Computed values

AlB5N5P (space group P3m1) by r2SCAN+D3(BJ) => lattice parameter a 2.594 Å, c-axis length 18.88 Å, calculated density 2.748 g/cm³, mean nearest-neighbour distance 1.616 Å
Ga$_{4}$In$_{2}$Se$_{3}$S$_{3}$, nanosheet by PBEsol => lattice parameter a 3.738 Å, unit-cell edge length b 19.45 Å, mean nearest-neighbour distance 2.401 Å, thickness excluding van der Waals radii 4.960 Å, distance from Ga to its farthest first-shell neighbor 2.601 Å
CdZn$_{2}$Mg$_{3}$S$_{3}$Se$_{3}$ (space group P31m), uniaxial [0001] strain of +2.4% by PBEsol => lattice parameter a 6.983 Å, c-axis length 6.713 Å, calculated density 3.802 g/cm³, mean nearest-neighbour distance 2.418 Å, minimum first-shell distance around Se 2.442 Å, distance from Se to its farthest first-shell neighbor 2.626 Å
TiZrPb$_{2}$O$_{6}$ (space group Amm2), (001) in-plane biaxial strain of -0.75% by PBE => lattice parameter a 3.983 Å, unit-cell edge length b 7.946 Å, calculated density 7.393 g/cm³, mean nearest-neighbour distance 2.031 Å, minimum first-shell distance around Pb 2.449 Å, distance from Pb to its farthest first-shell neighbor 3.018 Å
NiCr2O4 (space group Fd-3m) by PBEsol => lattice parameter a 8.218 Å, calculated density 5.425 g/cm³, mean nearest-neighbour distance 1.951 Å, minimum first-shell distance around Cr 1.963 Å, distance from Cr to its farthest first-shell neighbor 1.963 Å [experimental value: a = 8.316 Å (spinel), density 5.27 g/cm³ (spinel)]
Mn$_{2}$K$_{5}$RbO$_{7}$ (space group Pc) by PBE+U => lattice parameter a 6.643 Å, unit-cell edge length b 9.344 Å, c-axis length 11.10 Å, conventional-cell β 121.8 degrees
Ta2WMo2 (space group C2/m), +1% biaxial strain in the (001) plane by PBEsol => lattice parameter a 13.21 Å, unit-cell edge length b 4.541 Å, c-axis length 2.754 Å, calculated density 14.97 g/cm³, mean nearest-neighbour distance 2.752 Å, minimum first-shell distance around Mo 2.750 Å
SbFeO$_{3}$ (space group R3m), uniaxial [0001] strain of -1.5% by r2SCAN => lattice parameter a 5.643 Å, c-axis length 7.014 Å, calculated density 5.810 g/cm³, mean nearest-neighbour distance 1.940 Å, minimum first-shell distance around Fe 1.918 Å, distance from Fe to its farthest first-shell neighbor 1.918 Å
WTi$_{4}$C$_{5}$ (space group R-3m) by PBE => lattice parameter a 3.065 Å, c-axis length 37.72 Å, calculated density 7.068 g/cm³, mean nearest-neighbour distance 2.164 Å, minimum first-shell distance around W 2.174 Å, distance from W to its farthest first-shell neighbor 2.174 Å
ordered Sn$_{0.25}$Si$_{0.75}$O$_{2}$ (space group C2), at 3 GPa by PBEsol => lattice parameter a 6.778 Å, unit-cell edge length b 6.718 Å, c-axis length 6.889 Å, calculated density 3.504 g/cm³, mean nearest-neighbour distance 1.653 Å, minimum first-shell distance around Si 1.618 Å
Mo$_{4}$S$_{4}$SeTe$_{3}$ (space group P3m1) by rev-vdW-DF2 => lattice parameter a 3.320 Å, c-axis length 26.14 Å, calculated density 6.483 g/cm³, mean nearest-neighbour distance 2.511 Å, minimum first-shell distance around S 2.423 Å, distance from S to its farthest first-shell neighbor 2.436 Å
SnVSe$_{4}$, nanosheet by PBEsol => lattice parameter a 3.467 Å, unit-cell edge length b 6.573 Å, mean nearest-neighbour distance 2.517 Å, thickness excluding van der Waals radii 3.121 Å, minimum first-shell distance around V 2.462 Å, distance from V to its farthest first-shell neighbor 2.504 Å
ZrHfCo$_{4}$Si$_{4}$ (space group C2/m), (100) in-plane biaxial strain of +0.75% by PBE => lattice parameter a 10.29 Å, unit-cell edge length b 3.764 Å, c-axis length 7.525 Å, calculated density 7.562 g/cm³, mean nearest-neighbour distance 2.374 Å, minimum first-shell distance around Zr 2.906 Å
Sn$_{2}$WZrSe$_{4}$S$_{4}$ (space group C2/m), (100) in-plane biaxial strain of +1.5% by r2SCAN => lattice parameter a 12.85 Å, unit-cell edge length b 7.879 Å, c-axis length 7.346 Å, calculated density 5.135 g/cm³, mean nearest-neighbour distance 2.538 Å, minimum first-shell distance around Zr 2.604 Å
ordered Sc$_{0.75}$In$_{0.25}$N (space group P4/mmm) by PBEsol => lattice parameter a 3.191 Å, c-axis length 9.089 Å, calculated density 5.486 g/cm³, mean nearest-neighbour distance 2.225 Å, minimum first-shell distance around N 2.194 Å, distance from N to its farthest first-shell neighbor 2.350 Å
CoRhNi2Cu2 (space group Pmm2) by PBEsol => lattice parameter a 2.543 Å, unit-cell edge length b 3.510 Å, c-axis length 7.622 Å, calculated density 9.920 g/cm³, mean nearest-neighbour distance 2.461 Å